{"compound": "substitutional nitrogen impurity (N_O) in an amorphous oxide of In and Ga in the atomic ratio 3:1", "system": "at an O site with original In–O bond lengths of 2.14, 2.19 and 2.28 Å", "method": "hybrid DFT (HSE06)", "remark": "a learned potential made the glass; not checked against measurements, and a related check on crystals missed; one site in one model", "(+/-) transition level above the valence band [eV]": 2.09}
{"compound": "near-interface trivalent silicon (two Si back bonds, one O back bond), Al2O3 on Si(001)", "system": "0.6 Å into the Si from interface 2, the lower (001) face of Si against Al2O3, total charge +1, reaction: Si-H → bare Si + H in a nearby bond", "method": "r²SCAN + harmonic transition-state theory", "remark": "one path at one site in one model; only H's modes are counted; no tunnelling; the same calculation in HSE06 missed its lab check", "factor by which the reverse reaction is faster with hydrogen than with deuterium at 125 °C": 1.8, "factor by which the reverse reaction is faster with hydrogen than with deuterium at 400 °C": 1.6}
{"compound": "gaseous Rh(hfac)(C2H4)", "system": "name: (ethylene)(hexafluoroacetylacetonato)rhodium", "method": "ωB97X-D3(BJ)", "shortest Rh–O bond length (central atom to ligand) [angstrom]": 1.969, "max. central atom-ligand distance d(Rh-O) [angstrom]": 2.036, "central atom–ligand distance d(Rh–C) [angstrom]": 2.096, "smallest C2H4-Rh-O angle [degrees]": 91, "largest C2H4-Rh-O angle [degrees]": 176, "O–Rh–O valence angle [°]": 93}
{"compound": "an isolated pair of neutral Rh and Xe atoms", "system": "lowest electronic state found, head-on collision, by centre-of-mass energy", "method": "scalar-relativistic ωB97M-V", "remark": "not checked against measurements", "minimum internuclear distance at a collision energy of 1 eV [angstrom]": 2.117, "minimum internuclear distance at a collision energy of 3 eV [angstrom]": 1.976, "minimum internuclear distance at a collision energy of 10 eV [angstrom]": 1.756, "minimum internuclear distance at a collision energy of 30 eV [angstrom]": 1.510, "minimum internuclear distance at a collision energy of 100 eV [angstrom]": 1.231, "minimum internuclear distance at a collision energy of 300 eV [angstrom]": 0.982}
{"compound": "β-Si3N4", "space_group": "P63/m", "system": "C on N's site next to C on Si's site, charge 0, spin 1/2, on the N site with 3 Si at a mean 1.73 Å, about Cs symmetry, nucleus: C with 1 C at 1.55 Å and 2 Si at 1.86 Å, part of the defect and with the most spin", "method": "r²SCAN on HSE06 geometries", "remark": "in a test radical the isotropic part was over 25% off the all-electron value", "isotropic ¹³C hyperfine coupling constant [MHz]": 140, "anisotropic ¹³C HFC A_aniso (A∥ = A_iso + 2A_aniso) [MHz]": 71.8}
{"compound": "2×1 (001) face of Ge with hydrogen on the spectator sites and one dimer made up of the first atom and one B atom", "system": "reaction Cl* + H* → HCl(g) (recombinative desorption) at neighbouring atoms of two dimers in one row (Ge-Cl and Ge-H), B without H, 2.56 nm² supercell", "method": "RPBE//r²SCAN+rVV10", "remark": "r2SCAN+rVV10 missed its lab check on barriers; no saddle was found", "activation energy [eV]": 1.51}
{"compound": "rutile-type TiO2–SnO2 superlattice with (110) interfaces", "system": "1/1 cation monolayers per period, unstressed, Pm symmetry, axes as in the undistorted rutile cell, a ≤ b", "method": "DFT (LDA)", "remark": "not checked against measurements", "a-axis lattice constant [angstrom]": 4.666, "length of lattice vector b [angstrom]": 4.666, "c-axis length [angstrom]": 3.058, "formula-unit volume [Å³]": 33.28, "largest departure of a unit-cell angle from 90° [°]": 0.9}
{"compound": "amorphous InGaZnO4 of low density (5.53 g/cm³)", "system": "H atom (of a hydroxyl; nearest O at 0.978 and 2.30 Å; its O has In at 2.13 Å (which has 4 O), In at 2.25 Å (6 O), In at 2.40 Å (6 O)) at an O vacancy holding two H (charge +2; as one H on metal and a hydroxyl; the missing O was bonded to 2 In and 2 Zn; nearest metals In at 1.9 Å, In at 2.1 Å, Zn at 2.4 Å, Zn at 3.1 Å and Ga at 3.6 Å)", "method": "HSE06 on r²SCAN geometries", "remark": "such values missed their lab check, which had only other elements; a learned potential made the glass", "²H quadrupole coupling constant C_Q [MHz]": 0.263, "asymmetry ηQ of the quadrupole coupling tensor": 0.04}
{"compound": "hydroxylated (-111) surface of monoclinic HfO2 with 2.3 terminal and 2.3 bridging OH groups per nm²", "system": "surface O atom (bonded to 2 Hf, and to Hf of the adsorbate; 0.7 Å below the adsorbate-free surface's top heavy atom) beside the adsorbed product of the step O-H* + O-HfBr3* → (O)2HfBr2* + HBr (earlier: HfBr4 binds at O-H and loses Br as HBr), surface coverage 0.76 nm⁻²", "method": "HSE06 ΔSCF on r²SCAN+rVV10 geometries", "remark": "its lab check passed, but had no case like this; the product may have lower forms", "O 1s core-level binding energy (CLBE, from the surface's pre-adsorption vacuum level, aligned to one measured peak) [eV]": 535.26, "O 1s binding energy shift relative to the substrate peak [eV]": 0.06}
{"compound": "reaction of adsorbed RuF₅ with adsorbed SiH₃ to form adsorbed RuF₄ and SiH₃F on CsCl-type RuSi(110) with mixed Ru/Si termination", "method": "harmonic transition-state theory on rev-vdW-DF2", "remark": "this method missed its lab check on barriers; the saddle has no imaginary mode on a rigid slab; further bonds break past the saddle", "log10 of the forward rate coefficient in s⁻¹ per surface site at 200 °C, for unit coverages of the reactants": 0.5, "log10 of the forward rate coefficient in s⁻¹ per surface site at 300 °C, for unit coverages of the reactants": 2.1, "log10 of the forward rate coefficient in s⁻¹ per surface site at 400 °C, for unit coverages of the reactants": 3.2, "log10 of the reverse rate coefficient in s⁻¹ per surface site at 300 °C, for unit coverages of the reacting species": -7.3}
{"compound": "CH3CCH2* → CH2CCH2* + H* on the Al-terminated RuAl(100) surface", "method": "r²SCAN+rVV10//rev-vdW-DF2", "remark": "the same calculation in rev-vdW-DF2 missed its lab check", "Ea from the adsorbed reactant [eV]": 1.48}
{"compound": "gaseous InH2(OH2)", "system": "name: aquadihydridoindium", "method": "binary-encounter-Bethe (BEB) theory on Hartree-Fock orbitals with an ωB97M-V threshold", "remark": "not checked against measurements", "kiz (Maxwellian, Te = 2 eV) [m³/s]": 8.4e-16, "kiz (Maxwellian, Te = 3 eV) [m³/s]": 4e-15, "kiz (Maxwellian, Te = 5 eV) [m³/s]": 1.7e-14, "kiz (Maxwellian, Te = 10 eV) [m³/s]": 6.6e-14}